PET-OMat-S+D3(BJ) (machine-learned potential) run on BiSbTe3 (P2/m) finished: θ_D^el = 156.9 K
PBE run on AlBAs2 (P-4m2) finished: θ_D^el = 475.2 K
PBEsol run on MgGeO3 (magnesium metagermanate) (C2/m) finished: θ_D^el = 598.9 K
MACE-MPA-0 (machine-learned potential) run on SrSn2Pb (P4/mmm) finished: θ_D^el = 168.9 K
PBE run on HfZrN2 (C2/m) finished: θ_D^el = 550.0 K
r2SCAN run on Cs2LiGaH4F2 (C2/m) finished: θ_D^el = 241.3 K
MACE-MPA-0+D3(BJ) (machine-learned potential) run on Al4As3PO16 (I-4) finished: θ_D^el = 342.1 K
MACE-MPA-0 (machine-learned potential) run on ScInAlGaO6 (R3) finished: θ_D^el = 587.7 K
MACE-MPA-0+D3(BJ) (machine-learned potential) run on YSbO4 (P2/c) finished: θ_D^el = 479.2 K
MACE-MPA-0 (machine-learned potential) run on MgZn3O4 (Pm-3m) finished: θ_D^el = 555.0 K
MACE-MPA-0 (machine-learned potential) run on Ta5NbC3 (Cm) finished: θ_D^el = 398.6 K
MACE-MPA-0 (machine-learned potential) run on Be3Zn3Se3Te2S (P31m) finished: θ_D^el = 301.1 K
PET-OMAD-S (machine-learned potential) run on CdHg3S4 (P-43m) finished: θ_D^el = 167.4 K
PBE run on Hg2As3I (C2/c) finished: θ_D^el = 156.2 K
LDA run on LaScTa2O8 (C2) finished: θ_D^el = 389.1 K
SevenNet-0 (machine-learned potential) run on PdSeS (P2_13) finished: θ_D^el = 134.6 K
PET-OMat-S (machine-learned potential) run on Ta4Cr3WN8 (P-6m2) finished: θ_D^el = 562.7 K
PBE run on In3GaSb4 (Cm) finished: θ_D^el = 197.7 K
PBEsol run on Cd2SeS (P-4m2) finished: θ_D^el = 198.3 K
Stillinger-Weber (force field) run on ZnHg3Te4 (P-43m) finished: θ_D^el = 151.8 K
PBEsol run on AlIn2GaO6 (R3) finished: θ_D^el = 537.2 K
SevenNet-0 (machine-learned potential) run on GaScAl2O6 (R3) finished: θ_D^el = 714.2 K
LDA run on Au4O3S3 (C2) finished: θ_D^el = 228.1 K
PET-MAD-S 1.6 (machine-learned potential) run on SiGe4C7 (Cm) finished: θ_D^el = 524.2 K